CaZrTi2O7 in C2; HSE06; computed E_gap: 5.46 eV
tetragonal UNiBi₂ in P4/nmm; PET-OMat-S (machine-learned potential) (remark: not the ground state); VRH shear modulus G: 23.79 GPa; isotropic Young's modulus in the Voigt–Reuss–Hill (VRH) scheme: 64.00 GPa; stiffness matrix element C11: 106.4 GPa; stiffness matrix element C12: 74.10 GPa; stiffness matrix element C13: 38.57 GPa; stiffness matrix element C33: 108.5 GPa
B3 MgS; HSE06; a-axis lattice constant: 5.663 angstrom; volumetric mass density: 2.062 g/cm³; average nearest-neighbour interatomic distance: 2.452 angstrom; minimum Mg–neighbor distance d_min: 2.452 angstrom; vs observed: a = 5.62 Å (zincblende); MgS (cubic, Fm-3m): density = 2.68 g/cm³ (theoretical density)
ScTaCoZn in P4mm; r2SCAN; ΔEf: -0.14 eV per atom
C6Cl4O2 in P21/c; SCAN0; computed min. direct gap: 3.506 eV
rhombohedral Ba₂BiTaO₆; PBEsol; absorption edge at α = 10 μm⁻¹: 3.156 eV; reflectance at 589 nm: 19.89 %; refractive index n (λ = 589 nm): 2.610; k (589 nm): 0.000; refractive index n (λ = 193 nm): 1.805; k (193 nm): 1.345
tetragonal ScGeTaO₆ in P4₂nm; HSE06; computed E_gap: 4.02 eV
tetragonal BaLaTi₂S₅ in P4/mmm; HSE06; density of states N(E) averaged over approximately EF ± 0.2 eV: 0.238 states/eV per atom
orthorhombic Al₄CO₄ in Cmc2₁; LAK; electron effective mass: 0.40 m₀
HfRuI6 in P-31m; rev-vdW-DF2; V/N: 35.8 Å³/atom
CsNa2VO4 in I-42m; PBEsol; B0: 44 GPa
hexagonal VAu₂ in P6/mmm; RPA@r2SCAN (remark: not the ground state; doubtful: it includes the strain energy of another functional's geometry); ΔEf: 0.07 eV per atom